First-principles data

[r²SCAN+U] Ba2CuF6 (space group Cmce) (remark: the magnetic order is undecided): net magnetic moment μ = 0.11 μB/atom
[revTPSS] Pd5CuIn2 (space group P4/mmm): net magnetic moment μ = 0.00 μB/atom
[HSE06 hybrid DFT] Ca4TiSn3Si4O20 (space group P-1): net magnetic moment μ = 0.00 μB/atom
[vdW-DF-cx] I-Cu2WS4 (space group I-42m): net magnetic moment μ = 0.00 μB/atom
[r²SCAN+rVV10] Mg2CdZn2Te5 (space group C2): net magnetic moment μ = 0.00 μB/atom
[r2SCAN meta-GGA] Sr2Au3Bi (space group Fmmm): net magnetic moment μ = 0.00 μB/atom
[HSE06 hybrid DFT] Na3Co2SbO6 (space group C2/m) (remark: the magnetic order is undecided): net magnetic moment μ = 0.00 μB/atom
[r²SCAN+rVV10] Zn3MnSe4 (space group P-43m): net magnetic moment μ = 0.00 μB/atom
[r2SCAN meta-GGA] CaPdBN (space group P4/nmm): net magnetic moment μ = 0.00 μB/atom
[r2SCAN meta-GGA] Cu2ZnSiTe3S (space group P1): net magnetic moment μ = 0.00 μB/atom
[r2SCAN meta-GGA] Zr4RhAg (space group P4/mmm): net magnetic moment μ = 0.00 μB/atom
[r²SCAN+U] Li2Mn3P9O28 (space group P-1): net magnetic moment μ = 0.00 μB/atom